DFT results

the lithium copper scandium oxide Li2CuScO4 [I-4m2] was studied in r2SCAN, where its calculated smallest direct band-gap energy E_g,dir equals 0.50 eV. Within r²SCAN+rVV10, the platinum gallium bromide PtGa2Br8 [C2/m] is found to have a theoretical density of 4.72 g/cm3 and a cohesive energy (E_coh) of 2.91 eV/atom.